Simulation summary

TiI4 on Si-terminated C54-TiSi2(111) / detailed balance with unit sticking on rev-vdW-DF2 (remark: this method missed its lab check on binding energies; some starts fell apart, so it may be short-lived) / log10 of the rate constant for desorption in s⁻¹ at 200 °C 2.2 / log10 of the rate constant for desorption in s⁻¹ at 300 °C 4.8 / log10 of the rate constant for desorption in s⁻¹ at 400 °C 6.5
adsorbed SiBr2Cl2 on the Mo–Si-terminated t-MoSi2(110) surface (t = tetragonal) / detailed balance with unit sticking on rev-vdW-DF2 (remark: this method missed its lab check on binding energies) / log10 of the rate constant for desorption in s⁻¹ at 200 °C -6.7 / log10 of the rate constant for desorption in s⁻¹ at 300 °C -2.7 / log10 of the rate constant for desorption in s⁻¹ at 400 °C 0.1